1. CrTaN2 (R-3m, no. 166): PET-OMat-S (machine-learned potential) G_Hill 109.9 GPa, polycrystalline Young's modulus (Hill) 291.7 GPa, elastic tensor component C11 486.9 GPa, elastic tensor component C12 216.4 GPa, elastic tensor component C13 225.5 GPa, elastic tensor component C33 300.1 GPa